compound  system  method  remark  result
Zn replacing Al near the interface of an amorphous Al<sub>2</sub>O<sub>3</sub> layer on amorphous InGaZnO<sub>4</sub>  at a depth of 0.4 Å in amorphous Al<sub>2</sub>O<sub>3</sub> from interface 2, 4-fold coordinated by O  TASK  one site in one model; one charge is only metastable; the glass itself may hold the carrier; involves a charge at which the stack's own anions bond to each other; not converged with the cell's size; the same calculation in HSE06 missed its lab check  (+1/0) charge transition level above the a-InGaZnO<sub>4</sub> VBM -0.06 eV
V_O near the a-SiO<sub>2</sub>/a-InGaZnO<sub>4</sub> interface, model 2  z = 3.2 Å into amorphous InGaZnO<sub>4</sub>, with z = 0 at interface 1  HISS  one site in one model; one charge is only metastable; the defect moves or rebonds away from this site; an unsure charge correction; a lower structure may be missing; the same calculation in HSE06 missed its lab check  (+2/+1) charge transition level above the a-InGaZnO<sub>4</sub> VBM 4.63 eV
C on O's site with added H near the interface of amorphous HfO2 on amorphous InGaZnO4  3.1 Å into the amorphous InGaZnO4 from interface 1  TASK  one site in one model; one charge is only metastable; the passivant doesn't stay bonded at the defect; includes a wider rearrangement of the stack; an unsure charge correction; its depth differs with its charge; the same calculation in HSE06 missed its lab check  (+7/+6) charge transition level above the a-InGaZnO<sub>4</sub> VBM 5.46 eV